DFT results

With r²SCAN, we obtain for K3EuGe3O8(OH)2 (space group Pnma, orthorhombic) a mean Bader basin volume (K) of 20.8 Å³, a mean Bader basin volume (Eu) of 15.4 Å³, a mean Bader basin volume (Ge) of 8.1 Å³, a mean Bader basin volume (O) of 18.0 Å³ and a mean Bader basin volume (H) of 1.5 Å³. With r²SCAN, we obtain for tantala (space group Pmmn, orthorhombic) a mean Bader basin volume (Ta) of 9.3 Å³ and a mean Bader basin volume (O) of 15.1 Å³. Calculations on Ca2VWO6 (space group C2/m, monoclinic) with r2SCAN+U yield a mean Bader basin volume (Ca) of 11.8 Å³, a mean Bader basin volume (V) of 8.7 Å³, a mean Bader basin volume (W) of 8.6 Å³ and a mean Bader basin volume (O) of 12.7 Å³. With r2SCAN+rVV10, we obtain for Tl3TaS4 (space group I-43m, cubic) a mean Bader basin volume (Tl) of 29.4 Å³, a mean Bader basin volume (Ta) of 14.4 Å³ and a mean Bader basin volume (S) of 30.3 Å³. Calculations on ScRuAl (space group Pnma) with r²SCAN yield a mean Bader basin volume (Sc) of 11.0 Å³, a mean Bader basin volume (Ru) of 30.7 Å³ and a mean Bader basin volume (Al) of 8.8 Å³. With r²SCAN, we obtain for LaZrGe3 (space group P6_3/mmc, hexagonal) a mean Bader basin volume (La) of 22.7 Å³, a mean Bader basin volume (Zr) of 15.6 Å³ and a mean Bader basin volume (Ge) of 24.4 Å³. Calculations on Ba6In5N (space group R-3c, rhombohedral) with r²SCAN yield a mean Bader basin volume (Ba) of 32.9 Å³, a mean Bader basin volume (In) of 44.0 Å³ and a mean Bader basin volume (N) of 21.1 Å³. Calculations on Ba2Si3O8 (space group P21/c) with r²SCAN yield a mean Bader basin volume (Ba) of 25.7 Å³, a mean Bader basin volume (Si) of 2.8 Å³ and a mean Bader basin volume (O) of 18.0 Å³. Calculations on LaMgPtAl (space group Amm2) with r²SCAN yield a mean Bader basin volume (La) of 24.2 Å³, a mean Bader basin volume (Mg) of 8.1 Å³, a mean Bader basin volume (Pt) of 38.0 Å³ and a mean Bader basin volume (Al) of 17.6 Å³. Calculations on YAu6In (space group Pmm2, orthorhombic) with r²SCAN yield a mean Bader basin volume (Y) of 13.5 Å³, a mean Bader basin volume (Au) of 20.5 Å³ and a mean Bader basin volume (In) of 15.7 Å³. Calculations on AuAsTe2 (space group P2, monoclinic) with r2SCAN+rVV10 yield a mean Bader basin volume (Au) of 31.8 Å³, a mean Bader basin volume (As) of 21.3 Å³ and a mean Bader basin volume (Te) of 33.7 Å³. With r²SCAN, we obtain for Cu6Hg3Sb4S12 (space group R3, rhombohedral) a mean Bader basin volume (Cu) of 13.9 Å³, a mean Bader basin volume (Hg) of 24.1 Å³, a mean Bader basin volume (Sb) of 24.7 Å³ and a mean Bader basin volume (S) of 24.1 Å³. With r²SCAN, we obtain for V4WMo4 (space group I4/mmm) a mean Bader basin volume (V) of 11.0 Å³, a mean Bader basin volume (W) of 19.0 Å³ and a mean Bader basin volume (Mo) of 16.8 Å³. Calculations on Na2Pd3O4 (space group Immm, orthorhombic) with r²SCAN yield a mean Bader basin volume (Na) of 7.8 Å³, a mean Bader basin volume (Pd) of 15.9 Å³ and a mean Bader basin volume (O) of 11.6 Å³. Calculations on Cs2MnBr5 (space group P4/mmm) with r2SCAN+U+rVV10 yield a mean Bader basin volume (Cs) of 38.0 Å³, a mean Bader basin volume (Mn) of 10.7 Å³ and a mean Bader basin volume (Br) of 37.1 Å³. With r2SCAN+rVV10, we obtain for C3H9Cl2CuNO2 (space group P2_1/c, monoclinic) a mean Bader basin volume (N) of 10.5 Å³, a mean Bader basin volume (H) of 5.3 Å³, a mean Bader basin volume (Cu) of 10.8 Å³, a mean Bader basin volume (C) of 8.6 Å³, a mean Bader basin volume (O) of 15.8 Å³ and a mean Bader basin volume (Cl) of 29.6 Å³.